Calculated properties

BaSb2O6 (P-31m, no. 162), Sr substitutional on Ba, 1-in-6 replacement
functional: DFT-PBE
substitution energy: 0.1 eV

Ba2CaIrO6 (Fm-3m), Ru substituting for Ir, 1 in 4
functional: DFT-PBE
remark: not the ground state; doubtful
substitution energy: -0.7 eV

layered hexagonal ScN, O substitutional on N, 1-in-16 replacement
functional: r²SCAN+D3(BJ)
substitution energy: -2.6 eV

CdZn3S3Se (R3m, no. 160), Ga substitutional on Cd, 1-in-4 replacement
functional: DFT (LDA)
remark: doubtful: it includes the strain energy of another functional's geometry
substitution energy: 0.9 eV